r2SCAN+rVV10//rev-vdW-DF2 predicts that the elementary step CH3CH* + * → CH2CH* + H* on Ru(0001) (remark: not checked against measurements) has an energy change of the surface reaction, each species adsorbed on its own of -0.40 eV.
RPBE//rev-vdW-DF2 gives the elementary step AlH2Cl* + * → AlH2* + Cl* on Mo(110) (remark: this method puts whole depositions too far uphill) an energy change of the surface reaction, each species adsorbed on its own of 0.08 eV.
r2SCAN+rVV10 predicts that the reaction Ru(dmpd)2 → C14H21Ru* + H* (by C-H scission; Ru(dmpd)2 = bis(2,4-dimethylpentadienyl)ruthenium) on bare W(110) surface (slab cell with a surface area of 1.13 nm²) (remark: not checked against measurements) has an annealed-surface reaction energy, separated reactants to adsorbed products of -6.05 eV.
ωB97M-V//r2SCAN+rVV10 gives the reaction Ru(CO)3(tmm·H)* + H2 → RuH(CO)3(tmm·H)* + H* (with that H on an atom that held the fragment) on amorphous SiO2 (4.1 OH per nm²) with Ru(tmm)(CO)3 chemisorbed as O-Ru(CO)3(tmm·H)* via H transfer from O-H* to the tmm ligand (slab cell with a surface area of 1.45 nm²) (remark: not checked against measurements; a product has no bond to the surface, and might desorb; one patch of a glass that a learned potential made; other bonds change too; the slab has a lower form) a ΔE_rxn (separated reactants → adsorbed products) of -0.46 eV.
r2SCAN+rVV10//rev-vdW-DF2 gives the elementary step TiNI* → TiI* + N* over the TiN(100) facet terminated by both nitrogen and titanium (remark: this method puts whole depositions too far uphill) an energy change of the surface reaction, each species adsorbed on its own of 3.14 eV.
r2SCAN+rVV10 predicts that the reaction C3H9OSi* + H2O → C3H10OSi + OH* at a full inhibitor layer of (dimethylamino)trimethylsilane (bound by SiMe3(NMe2) + H* → SiC3H9* + C2H7N; 2.8 per nm²) on native copper oxide modeled as Cu2O(100) with 5.6 bridging OH nm⁻² (slab cell with a surface area of 1.43 nm²) (remark: this method missed its lab check on layers' densities and losses) has a reaction energy from the separated reactants to the separated products of 0.34 eV.
RPBE//rev-vdW-DF2 predicts that C2H5* dissociation into CH3* and CH2* on Ir(111) (remark: not checked against measurements) has an energy change of the surface reaction, each species adsorbed on its own of 0.23 eV.